First-principles data

compound & symmetry & system & experiment & method & result \\
\hline
α-quartz germanium dioxide & - & - & band gap = 6.6 eV (hexagonal, quartz type) & MGGAC & calculated band-gap energy 4.7 eV \\
Sc$_{3}$GaPb & Pm-3m, cubic & - & - & GGA-PBEsol & isotropic shear modulus μ (Hill approximation) 37.37 GPa; Young's modulus E in the Hill approximation 92.60 GPa; single-crystal elastic constant C11 161.8 GPa; single-crystal elastic constant C12 7.84 GPa; single-crystal elastic constant C44 21.96 GPa; ν$_{VRH}$ 0.239 \\
Fe$_{4}$CoGa & P4/mmm, tetragonal & - & - & r²SCAN & unit-cell edge length c 8.170 Å; density ρ 8.188 g/cm³; mean nearest-neighbour distance 2.490 Å; average nearest-neighbor distance around Ga (CN = 14) 2.669 Å \\
LaNiGe3 & I4mm & - & - & HSE & minimum optical phonon frequency ω$_{min}$ at the Γ point (imaginary modes negative) 104.6 cm^-1 \\
TaRuIrCu & Pmmm, orthorhombic & - & - & SCAN+rVV10 & volume per atom 14 Å³/atom \\
Ag$_{2}$YInI$_{6}$ & R3, rhombohedral & - & - & HSE & volume per atom 39 Å³/atom \\
Sr$_{2}$FeO$_{2}$F$_{2}$ & I4/mmm, tetragonal & -1.2% uniaxial strain along [110] & - & PET-OMat-S (machine-learned potential) & strain energy E$_{s}$ 1.160 meV per atom; uniaxial tensile stress (negative in compression) -2.030 GPa \\
SrRuFeGe2 & F222 & - & - & r²SCAN & a-axis length 5.747 Å; unit-cell edge length b 5.751 Å; unit-cell edge length c 11.34 Å; density ρ 6.909 g/cm³; mean nearest-neighbour distance 2.608 Å; average nearest-neighbor distance around Ru (CN = 4) 2.454 Å \\